{"compound": "BiSbSeS2", "space_group": "R3m", "method": "LDA", "remark": "doubtful: it includes the strain energy of another functional's geometry", "mixing energy relative to BiSbS3 and BiSbSe3 in the R3m structure [meV atom⁻¹]": -11.43}